Simulation summary

Within r2SCAN meta-GGA, La5Sn4 in Pnma is found to have an average QTAIM atomic volume of La of 26.5 Å³ and an average QTAIM atomic volume of Sn of 42.8 Å³. Within r2SCAN meta-GGA, Na3PaSn2S6 in C2/m is found to have an average QTAIM atomic volume of Na of 9.7 Å³, an average QTAIM atomic volume of Pa of 18.9 Å³, an average QTAIM atomic volume of Sn of 22.3 Å³ and an average QTAIM atomic volume of S of 32.2 Å³. La6Rh20P13 in P-3 was studied in r2SCAN meta-GGA, where its average QTAIM atomic volume of La equals 19.2 Å³, its average QTAIM atomic volume of Rh equals 16.1 Å³ and its average QTAIM atomic volume of P equals 14.5 Å³. Within r2SCAN meta-GGA, Y4Rh7P6 in Im-3m is found to have an average QTAIM atomic volume of Y of 13.2 Å³, an average QTAIM atomic volume of Rh of 16.6 Å³ and an average QTAIM atomic volume of P of 17.2 Å³. ReAl6 in Cmcm was studied in r2SCAN meta-GGA, where its average QTAIM atomic volume of Re equals 43.5 Å³ and its average QTAIM atomic volume of Al equals 11.5 Å³. Within r²SCAN+rVV10, ThCl4 in I41/a is found to have an average QTAIM atomic volume of Th of 19.1 Å³ and an average QTAIM atomic volume of Cl of 28.2 Å³. KCrF3 in I4/mcm was studied in r²SCAN+U, where its average QTAIM atomic volume of K equals 19.2 Å³, its average QTAIM atomic volume of Cr equals 10.0 Å³ and its average QTAIM atomic volume of F equals 14.7 Å³. Within r2SCAN meta-GGA, KTl2Sc3F12 in R-3m is found to have an average QTAIM atomic volume of K of 19.1 Å³, an average QTAIM atomic volume of Tl of 35.4 Å³, an average QTAIM atomic volume of Sc of 8.1 Å³ and an average QTAIM atomic volume of F of 16.5 Å³.